PtCu3 (space group Pm-3m) by PW91 (remark: without LO-TO splitting) => highest-frequency Γ mode without LO–TO splitting 228 1/cm
Al2PSb (space group P3m1, no. 156), -1.5% uniaxial strain along [11-20] by GGA-PBEsol => strain energy Es 1.691 meV per atom, uniaxial stress (tension positive) -1.484 GPa
InGaAl2O6 (space group R3, no. 146), +1.5% uniaxial strain along [1-100] by GGA-PBE => lattice constant c 13.69 angstrom, mass per unit volume 5.459 g cm⁻³, mean nearest-neighbour distance 1.929 angstrom, minimum distance from O to its nearest neighbors 1.877 angstrom, maximum first-shell O–neighbour separation r_max 2.207 angstrom, mean lateral strain ε_lat -0.427 %
KLaZr2O6 (space group Amm2, no. 38) by GGA-PBEsol => mh* (harmonic average over directions) 1.375 m₀
Pd6GeBi (space group R-3m), -1.5% biaxial strain in the (0001) plane by MACE-MPA-0 (machine-learned potential) => volume 16.5 A^3/atom
SnSb2O6 (space group R3), R3 order with 45% unlike pairs by r²SCAN => total energy minus that of the R3 configuration in which 50% of pairs are unlike -9.143 meV per atom
BAl5N5P (space group P3m1, no. 156), +1.6% uniaxial strain along [0001] by mBJ => calculated smallest direct gap 2.492 eV
WMoSe4 (space group P-6m2, no. 187), +3.6% biaxial strain in the (0001) plane, other dimensions held by PBE+D3(BJ) => lowest zone-center optical phonon frequency (negative if imaginary) 24.00 1/cm